Simulation summary

According to optB86b-vdW, WVSe4 [P-6m2] has a density of states N(E) averaged over approximately EF ± 0.2 eV of 0.293 states/eV per atom, a spin polarization near EF of -28.36 % and a max. atomic spin moment ms of 0.807 μB.
According to TPSS, CaBi2Pb [P4/mmm] has a density of states N(E) averaged over approximately EF ± 0.2 eV of 0.585 states/eV per atom and a mean magnitude of the group velocity on the Fermi surface of 6.900 10⁵ m/s.
At the DFT-PBEsol level, KAgVF6 [F-43m] (lattice parameters set to KNaVF6 values) shows a density of states N(E) averaged over approximately EF ± 0.2 eV of 0.843 states/eV per atom, a spin polarization near EF of 100 % and a max. atomic spin moment ms of 0.966 μB.
According to DFT-PBEsol, an ultrathin sheet of SnSeTe (remark: doubtful) has a density of states N(E) averaged over approximately EF ± 0.2 eV of 0.162 states/eV per atom.
According to DFT-r2SCAN, NbCr3C4 [Pmmm] has a density of states N(E) averaged over approximately EF ± 0.2 eV of 0.464 states/eV per atom, a spin polarization near EF of 60.84 % and a max. atomic spin moment ms of 2.059 μB.
According to WC, rammelsbergite (nickel diarsenide) (under biaxial strain of -0.8% in the (001) plane) has a density of states N(E) averaged over approximately EF ± 0.2 eV of 0.388 states/eV per atom, a total energy per atom referenced to zero strain of 1.164 meV per atom and a mean biaxial stress (tension positive) of -1.587 GPa.
At the DFT (LDA) level, AuInSn2 [P-3m1] shows a density of states N(E) averaged over approximately EF ± 0.2 eV of 0.380 states/eV per atom and a mean magnitude of the group velocity on the Fermi surface of 8.963 10⁵ m/s.
According to DFT-PBEsol, FePtB2 [Pmc21] (lattice parameters set to FeNiB2 values) (remark: doubtful: the average over energy may be far from the value at the Fermi level itself, and can even change the other way) has a density of states N(E) averaged over approximately EF ± 0.2 eV of 0.247 states/eV per atom.
At the rev-vdW-DF2 level, rocksalt niobium mononitride shows a density of states N(E) averaged over approximately EF ± 0.2 eV of 0.490 states/eV per atom and a mean magnitude of the group velocity on the Fermi surface of 8.361 10⁵ m/s.
At the DFT-PBEsol level, PtAl3 [P4/mmm] (lattice parameters set to CuAl3 values) shows a density of states N(E) averaged over approximately EF ± 0.2 eV of 0.311 states/eV per atom.
At the rev-vdW-DF2 level, Mg2Zn2SSeTe2 [P4mm] shows a density of states N(E) averaged over approximately EF ± 0.2 eV of 0.135 states/eV per atom.
At the revPBE level, WC-type vanadium mononitride [P-6m2] (remark: doubtful) shows a density of states N(E) averaged over approximately EF ± 0.2 eV of 0.153 states/eV per atom.
At the DFT-PBE level, HgTi3 [Pm-3m] shows a density of states N(E) averaged over approximately EF ± 0.2 eV of 1.240 states/eV per atom.
According to rSCAN, YB6 [Pm-3m] has a density of states N(E) averaged over approximately EF ± 0.2 eV of 0.116 states/eV per atom.
According to DFT-r2SCAN, NbW2Mo [Pm] (ε_[100] = -0.75%, uniaxial) has a density of states N(E) averaged over approximately EF ± 0.2 eV of 0.391 states/eV per atom, a mean magnitude of the group velocity on the Fermi surface of 7.810 10⁵ m/s, a total energy per atom referenced to zero strain of 0.735 meV per atom and a stress along the uniaxial loading direction (positive for tension) of -2.060 GPa.
At the DFT-r2SCAN level, CoNi3Si4 [Pm] shows a density of states N(E) averaged over approximately EF ± 0.2 eV of 0.273 states/eV per atom.